First-principles data

[r2SCAN] monoclinic HfO2 (P21/c), S on O's site next to interstitial N (remark: S_O–N_i(+8) may not be converged; S_O–N_i can rearrange into a lower defect; the host may rearrange around S_O(+6); S_O(+6) may not be converged; N_i can rearrange into a lower defect; a level of S_O–N_i may be missing): binding energy (positive if they attract) (S_O(+6) + N_i(+2) → S_O–N_i(+8)) = -1.77 eV